First-principles data

Compound & Symmetry & Case & Functional & Remark & Result & experiment \\
\hline
ZrSeTe & P3m1 & - & PBE+D3(BJ) & - & unit-cell parameter a 3.800 Å; unit-cell parameter c 6.345 Å; density 6.230 g cm⁻³; average nearest-neighbor distance 2.750 Å; mean interlayer distance 6.345 Å & - \\
magnesium germanium nitride (MgGeN2) & P3m1 & O substitutional on N (O_N) (next to 1 Ge), +1.6% biaxial strain in the (0001) plane (indexed on the ordered cell), 1 in 18 & DFT-PBEsol & - & unit-cell parameter a 3.260 Å; unit-cell parameter c 5.313 Å; average distance from the impurity site to its closest neighbour 1.841 Å; volume change per atom -0.246 % & - \\
hafnium titanate (HfTiO4) & Pmc2_1 & N substitutional on O (N_O) (next to 2 Ti), 6.25% N doping & DFT-PBEsol & - & unit-cell parameter a 3.876 Å; length of lattice vector b 9.225 Å; unit-cell parameter c 6.232 Å; ⟨d⟩ from the doped site to its 2 NNs 1.881 Å; volume change per atom 1.526 % & - \\
gamma-SnF2 & P41212 & - & DFT-PBEsol & - & unit-cell parameter a 5.050 Å; unit-cell parameter c 8.245 Å; density 4.950 g cm⁻³; average nearest-neighbor distance 2.107 Å; shortest interatomic distance d_min 2.107 Å & SnF2 (monoclinic, C2/c): density = 4.87 g/cm³ (293 K) \\
Cr5Te8 & C2/m & Mn substitutional on Cr (Mn_Cr) (7-fold site), 1 in every 10 substituted & DFT (LDA) & - & unit-cell parameter a 11.21 Å; length of lattice vector b 7.710 Å; unit-cell parameter c 8.697 Å; ⟨d⟩ from the doped site to its 7 NNs 2.667 Å; volume change per atom -0.297 % & - \\
Sc2O2Se & I4/mmm & Cl substituting for Se, 1 in 5 & DFT-r2SCAN & - & unit-cell parameter a 3.625 Å; unit-cell parameter c 11.23 Å; ⟨d⟩ from the doped site to its 22 NNs 3.336 Å; volume change per atom -0.030 % & - \\
In3GaP4 & R3m & - & DFT-PBEsol & - & unit-cell parameter a 4.081 Å; unit-cell parameter c 40.08 Å; density 4.636 g cm⁻³; average nearest-neighbor distance 2.471 Å; shortest interatomic distance d_min 2.354 Å & - \\
hcp cadmium & - & substitutional In (In_Cd), 1 in every 36 substituted & DFT-PBE & doubtful: the k-mesh, or the interpolation on it, may be too coarse & unit-cell parameter a 3.001 Å; unit-cell parameter c 5.961 Å; ⟨d⟩ from the doped site to its 12 NNs 3.264 Å; volume change per atom 0.772 % & - \\